Computed values

crystal, space group, case, theory, electron affinity [eV]
SrAs, P-6m2, "(11-20) surface, 9.6 Å film", r2SCAN+SOC, 2.25